crystal; space group; system; functional; remark; result
HfPt2Ni; P4/mmm, no. 123; Hf-site Ta (Ta_Hf), 1/8 substitution; DFT-PBEsol; -; near-Fermi-level density of states (DOS, window half-width ≈ 0.4 eV) 0.477 states/eV per atom
MgScPt4Si2; Amm2; neutral Pt vacancy (site 2 of 2), 24-atom cell; HSEsol; -; near-Fermi-level density of states (DOS, window half-width ≈ 0.4 eV) 0.277 states/eV per atom
CrCuAl2; P4/mmm, no. 123; neutral Al on the Cr site (Al_Cr), supercell size: 32 atoms; optB88-vdW; -; "near-Fermi-level density of states (DOS, window half-width ≈ 0.4 eV) 0.568 states/eV per atom; degree of spin polarisation around EF -4.65 %; net spin magnetisation per cell 10.61 μ_B; maximum site-projected spin moment 1.812 μ_B"
Sc2SbTe; R-3m, no. 166; neutral vacancy on the Sc sublattice (V_Sc), supercell size: 28 atoms; DFT-PBEsol; -; near-Fermi-level density of states (DOS, window half-width ≈ 0.4 eV) 0.402 states/eV per atom
HfTaSSe3; P3m1, no. 156; -; r2SCAN+D3(BJ); -; near-Fermi-level density of states (DOS, window half-width ≈ 0.4 eV) 0.345 states/eV per atom
ZrIr5P; P4/mmm, no. 123; Zr-site Na (Na_Zr), 1/4 substitution; SG4; -; near-Fermi-level density of states (DOS, window half-width ≈ 0.4 eV) 0.751 states/eV per atom
TiNbSe; P4/nmm, no. 129; Se-site Te (Te_Se), 1/8 substitution; rev-vdW-DF2; -; near-Fermi-level density of states (DOS, window half-width ≈ 0.4 eV) 0.664 states/eV per atom
SnPtSe4; P-3m1, no. 164; neutral Pt on the Se site (Pt_Se) (next to 3 Sn), supercell size: 24 atoms; rev-vdW-DF2; -; near-Fermi-level density of states (DOS, window half-width ≈ 0.4 eV) 0.204 states/eV per atom
Mg2RhAl3; R-3m; Co substituting for Rh, 1 in 4; hybrid DFT (HSE06); -; near-Fermi-level density of states (DOS, window half-width ≈ 0.4 eV) 0.299 states/eV per atom
Ta6NbWC8; Immm, no. 71; neutral Nb on the Ta site (Nb_Ta) (site 2 of 3), supercell size: 32 atoms; TM; -; near-Fermi-level density of states (DOS, window half-width ≈ 0.4 eV) 0.343 states/eV per atom
Sc2SiGe; Pm; -; DFT (r2SCAN); -; "near-Fermi-level density of states (DOS, window half-width ≈ 0.4 eV) 0.481 states/eV per atom; excess enthalpy over a mechanical mixture of Cmcm ScSi and Cmcm ScGe 8.193 meV/atom"
Fe4Co3Ni; R-3m, no. 166; neutral vacancy on the Co sublattice (V_Co) (site 2 of 2), supercell size: 32 atoms; DFT-PBEsol; -; "near-Fermi-level density of states (DOS, window half-width ≈ 0.4 eV) 0.939 states/eV per atom; degree of spin polarisation around EF -66.15 %; net spin magnetisation per cell 65.29 μ_B; maximum site-projected spin moment 2.777 μ_B"
SnGe6Si; R3m; neutral Si vacancy, 32-atom cell; DFT-PBEsol; -; near-Fermi-level density of states (DOS, window half-width ≈ 0.4 eV) 0.177 states/eV per atom
La3Bi2S; P-3m1, no. 164; S-site C (C_S), 1/4 substitution; DFT (r2SCAN); -; near-Fermi-level density of states (DOS, window half-width ≈ 0.4 eV) 0.286 states/eV per atom
Ru2Al3; I4/mmm, no. 139; Ru-site Ti (Ti_Ru), 1/10 substitution; DFT-PBEsol; -; near-Fermi-level density of states (DOS, window half-width ≈ 0.4 eV) 0.306 states/eV per atom
Ge3C2; I-4m2; In substituting for Ge (site 1 of 4), 8.33% In; DFT-PBEsol; -; near-Fermi-level density of states (DOS, window half-width ≈ 0.4 eV) 0.091 states/eV per atom
PtCuAl; P-3m1; -; OFR2; -; near-Fermi-level density of states (DOS, window half-width ≈ 0.4 eV) 0.337 states/eV per atom
NiCu4; I4/mmm, no. 139; -; hybrid DFT (HSE06); -; near-Fermi-level density of states (DOS, window half-width ≈ 0.4 eV) 0.325 states/eV per atom
ScHfIrRh; F-43m; Ni substituting for Rh, 1 in 8; HSEsol; -; near-Fermi-level density of states (DOS, window half-width ≈ 0.4 eV) 0.471 states/eV per atom
Sr4YSe5; I4/m; Zr substituting for Sr, 1 in 16; optB88-vdW; -; near-Fermi-level density of states (DOS, window half-width ≈ 0.4 eV) 0.249 states/eV per atom
La2Pt3AgSn4; P-4m2; Ge substituting for Sn (site 2 of 3), 1 in 16; DFT (r2SCAN); -; near-Fermi-level density of states (DOS, window half-width ≈ 0.4 eV) 0.427 states/eV per atom
Pt3Cu4; R3, no. 146; Pt-site Zn (Zn_Pt), dopant: Zn, 16.7%; rev-vdW-DF2; -; near-Fermi-level density of states (DOS, window half-width ≈ 0.4 eV) 0.465 states/eV per atom
MoAl; Fd-3m, no. 227; -; HSEsol; doubtful: the average over energy may be far from the value at the Fermi level itself, and can even change the other way; near-Fermi-level density of states (DOS, window half-width ≈ 0.4 eV) 0.246 states/eV per atom
Mo3VS4Te4; Imm2, no. 44; -; hybrid DFT (HSE06); -; near-Fermi-level density of states (DOS, window half-width ≈ 0.4 eV) 0.273 states/eV per atom